Simulation summary

According to r²SCAN+rVV10, tetragonal (P42/nmc) Hf0.5Zr0.5O2 with Lu on 12.5% of the cation sites and Nb on 12.5% of the cation sites (stress-free, one quasi-random Hf12Zr12Lu4Nb4O64 cell) (remark: not checked against measurements) has a calculated band gap (counting any defect levels) of 3.52 eV. At the r²SCAN+rVV10 level, the etch step (*Ge)3GeCl + MeOH(g) → (*Ge)3Ge(OCH3) + HCl(g) (MeOH replacing Cl) on (111) surface of germanium with every outermost atom terminated by a single chlorine atom (1.25 nm² supercell) (remark: its k-points omit Γ, so the gap may be too wide) shows a lowest unoccupied level of the slab (after the step, with any gaseous product gone, relative to vacuum) of -4.67 eV. According to LAK on r²SCAN geometries, a Zn atom (bonded to 4 O at 1.93 to 2.06 Å) in amorphous gallium zinc oxide with an atomic Ga:Zn ratio of 2:1 (melt-quench model no. 1, without defects) (remark: such values missed their lab check; a learned potential made the glass) has a quadrupole coupling C_Q of ⁶⁷Zn of 16.1 MHz. At the r²SCAN ΔSCF on r²SCAN+rVV10 geometries level, an S atom (in C6H13S; bonded to C, and to 4 Mo of the surface) of reacted HexSH (split into C6H13S (on Mo) and H (on Mo)) on bare Mo(110) (coverage 0.89 per nm²) (remark: its lab check passed, but had no case like this; other products may be lower) shows a core-level S 2p3/2 binding energy (from the Fermi level, calibrated to one measured line) of 162.91 eV. At the r²SCAN + T-matrix and Boltzmann transport level, H in an interstitial position in corundum (Al2O3) ([defect] = 1×10²⁰ cm⁻³, q = +1, ignoring scattering from mobile carriers) (remark: this method missed its lab check on dopants that give free carriers; the defect's scattering is probably a little low) shows a mean phonon-defect scattering rate (2 THz) of 0.16 ns⁻¹, a mean phonon-defect scattering rate (3 THz) of 0.92 ns⁻¹, a mean phonon-defect scattering rate (4 THz) of 3.6 ns⁻¹, a mean phonon-defect scattering rate (6 THz) of 39 ns⁻¹, a mean phonon-defect scattering rate (8 THz) of 60 ns⁻¹ and a mean phonon-defect scattering rate (12 THz) of 90 ns⁻¹. At the ωB97M-V//ωB97X-D3(BJ) level, the gas-phase dissociative ionization e⁻ + NHCl → NCl + H⁺ + 2 e⁻ (remark: not checked against measurements) shows a thermochemical threshold energy at 0 K of 16.76 eV. According to transition-state theory on HSE06-D3(BJ)//r²SCAN+rVV10, the reaction [C4H9S]* + HfCl4 → Cl* + [C4H9S]HfCl3 at a full inhibitor layer of butanethiol (bound by BuSH + OH* → C4H9S* + H2O; 3.0 per nm²), less one molecule per cell, on hydroxylated m-ZrO2(-111) surface (4.5 bridging OH/nm²) (1.33 nm² supercell, gas pressure 10 Pa) (remark: not checked against measurements; from a constrained structure, not a true saddle; the products lie above the transition state; the top may be a constrained point on the way into the layer; with estimated vibrations) has a log10 of the rate constant of the reaction from the adsorbed state in s⁻¹ (250 °C) of -3.6. At the RPBE level, He migration by the interstitial mechanism in Rh (Fm-3m) (path: the lowest for long-range travel) (remark: the same calculation in PBEsol missed its lab check) shows a lowest principal value of the saddle's elastic dipole less the ground state's orientation average (positive if it expands the crystal) of -3.3 eV, a middle principal value of the saddle's elastic dipole less the ground state's orientation average (positive if it expands the crystal) of 0.9 eV and a highest principal value of the saddle's elastic dipole less the ground state's orientation average (positive if it expands the crystal) of 7.1 eV.